Computed values

compound, symmetry, case, method, remark, surface energy [J/m²]
(100) HfIrGe surface, Pnma, 9.7 Å thick layer, DFT-r2SCAN, -, 1.97
(0001) Hf2CuZn6 surface, P-3m1, 11.1 Å thick layer, PET-OMat-S (machine-learned potential), -, 0.99
(100) NbW2Mo4 surface, Fmmm, 7.9 Å thick layer, r²SCAN+SOC, doubtful: it includes the strain energy of another functional's geometry, 3.62
TaWMo2C4, P3m1, "(11-20) surface, 7.3 Å film", r²SCAN+SOC, doubtful: it includes the strain energy of another functional's geometry, 3.46
(010) AuZn5 surface, P2_1/m, 16.0 Å thick layer, DFT-r2SCAN, -, 1.06
Ba2YS3, C2/m, "(010) surface, 18.9 Å film", DFT-HSE06, doubtful: it includes the strain energy of another functional's geometry, 0.89
Ni4S, P-421c, "(001) surface, 10.0 Å film", DFT-r2SCAN, -, 1.98
YbCuBi, P63mc, "(10-10) surface, 15.9 Å film", r²SCAN+D4, -, 1.15
(100) Ba8Au2P surface, C2/m, 19.9 Å thick layer, DFT-HSE06, doubtful: it includes the strain energy of another functional's geometry, 0.17
(110) TaCoCuAl surface, P4mm, 4.0 Å thick layer, DFT-PBEsol, -, 2.10
(110) Ta3Pt4 surface, I4/mmm, 4.7 Å thick layer, DFT-r2SCAN, -, 1.96
Sc4PtCu2Al, R-3m, "(11-20) surface, 11.5 Å film", PET-MAD-S 1.6 (machine-learned potential), -, 1.42
(110) Ir5CoAl4 surface, P4/mmm, 8.4 Å thick layer, DFT-PBEsol, -, 2.28
(100) Zr3SiN surface, Cmcm, 6.9 Å thick layer, DFT-r2SCAN, -, 2.34
(110) Au5Cu4Ge surface, P4/mmm, 6.6 Å thick layer, DFT-HSE06, doubtful: it includes the strain energy of another functional's geometry, 0.94
MnPt6Zn5, Cmmm, "(010) surface, 12.0 Å film", DFT-HSE06, not the ground state; doubtful: it includes the strain energy of another functional's geometry, 1.69
SrSeO4, P21/c, "(001) surface, 10.4 Å film", PBEsol+D3(BJ), doubtful: it includes the strain energy of another functional's geometry, 0.57
(110) Cu2O surface, Cmcm, 13.1 Å thick layer, r²SCAN+rVV10, -, 0.71
(10-10) Li2BaMg2Si2 surface, R-3m, 5.2 Å thick layer, DFT-PBEsol, -, 0.94
(110) Cs2Ni3Te4 surface, Fmmm, 8.5 Å thick layer, PET-OMat-S (machine-learned potential), -, 0.48
(10-10) BaPt2In surface, P6_3/mmc, 8.0 Å thick layer, DFT-r2SCAN, -, 1.20
(10-11) Li2CaAg2P2 surface, R-3m, 7.3 Å thick layer, r²SCAN+D4+SOC, -, 1.06
(100) V4FeGe3 surface, I4/mcm, 9.4 Å thick layer, BEEF-vdW, doubtful: it includes the strain energy of another functional's geometry, 2.46
MnSn, P6/mmm, "(10-10) surface, 7.7 Å film", HISS, doubtful: it includes the strain energy of another functional's geometry, 0.45